Computed values

Calculations on Sc4Cu4O4SSe3 in P4mm with DD-RSH-CAM+SOC yield a theoretical energy band gap of 2.74 eV.
With AM05, we obtain for Hg4SnS4Te in R3m a mean atomic volume of 22.3 Å³ per atom.
With DFT-r2SCAN, we obtain for SnSiGe2 in P3m1 (at 6 GPa) a mean atomic volume of 23.1 Å³ per atom.
Calculations on Y2TiMoO8 in I-4 with r²SCAN-L yield a theoretical smallest direct gap of 2.453 eV.
Calculations on Zr4GaC2S in P-6m2 with vdW-DF3-opt1 yield a density of electronic states g(E) within roughly 0.2 eV on either side of the Fermi level of 0.283 states/eV per atom.
With r²SCAN+D3(BJ)-ATM, we obtain for BaCu2TiTe3Se in P1 (remark: doubtful) an average high-frequency dielectric constant of 9.507 and a n_∞ (orientational average) of 3.083.
Calculations on LaY2Ga in P4/mmm with DFT (LDA) yield a mean atomic volume of 26.1 Å³ per atom.
With DFT (LDA), we obtain for TiTa2W in C2 (remark: doubtful: it includes the strain energy of another functional's geometry) a formation energy referenced to the Immm phases of TiW3 and TiTa3 of -34.91 meV/atom.
With rSCAN, we obtain for ScYInGa in P4mm (on the lattice of LaYInGa) a density of electronic states g(E) within roughly 0.2 eV on either side of the Fermi level of 0.648 states/eV per atom and a ⟨v_F⟩ of 4.278 10⁵ m/s.
With DFT-PBEsol, we obtain for CdZn4Te5 in R3m a bulk modulus B of 48 GPa.
Calculations on TaNb5S6 in P-31m with DFT-HSE06 yield a density of electronic states g(E) within roughly 0.4 eV on either side of the Fermi level of 0.492 states/eV per atom.
Calculations on PrGaSe2 in Pm with PET-OMat-S (machine-learned potential) yield a mean atomic volume of 24.6 Å³ per atom.
With PET-OMat-S+D3(BJ) (machine-learned potential), we obtain for Na2LiTaS4 in P-42m (-2% [100] uniaxial strain) a mean atomic volume of 33.4 Å³ per atom.
With SevenNet-l3i5 (machine-learned potential), we obtain for Ba2Nb2O7 in C2/m a mean atomic volume of 21.3 Å³ per atom.
Calculations on MgLaCu in P4/nmm with DFT-r2SCAN yield a formation energy per atom of -0.10 eV per atom.
With DFT-r2SCAN, we obtain for MgCdHgCuO4 in Cm a Cu-site bond length averaged over the 4 nearest neighbours of 1.942 angstrom.